Simulation summary

r²SCAN gives oxygen interstitial near the heterointerface of an amorphous Al2O3 film on amorphous InGa3Zn2O8 (2.9 Å into the amorphous Al2O3 from interface 2, bonded to 2 O at charge +2, bonded to 3 Al at charge -2) (remark: one site in one model; shallow levels aren't counted) an energetically favored charge state with the Fermi level at the top of the valence band of amorphous InGa3Zn2O8 of 1 e and an equilibrium charge state at EF = EC in a-InGa3Zn2O8 of -2 e.